| crystal | symmetry | system | theory | length of lattice vector a [Å] | cell length c [Å] | average distance from the dopant site to its nearest neighbor [Å] | change in cell volume per atom [%] |
|---|---|---|---|---|---|---|---|
| 3R β-CuCNS | R3m, no. 160 | Ge(C) center, 1 in every 13 substituted | r2SCAN | 3.806 | 16.43 | 1.673 | 1.252 |